crystal & space group & theory & net spin moment [μB/atom] \\
\hline
cubic ZnHf2S4 & Fd-3m, no. 227 & r²SCAN & 0.00 \\
orthorhombic TlAgZn2As2Se6 & I222, no. 23 & r²SCAN & 0.00 \\
tetragonal CdZn4O5 & I-4, no. 82 & r²SCAN & 0.00 \\
trigonal CdBi2 & P-3m1, no. 164 & r²SCAN+rVV10 & 0.00 \\